Computed values

Calculations on C₄H₆ON₂S₂ (P1̄) with r2SCAN+rVV10 yield a lattice energy UL of 111.7 kJ mol⁻¹.
Calculations on N₃S₃F₃ (R3̄) with r2SCAN+D3 yield a lattice energy UL of 75.1 kJ mol⁻¹.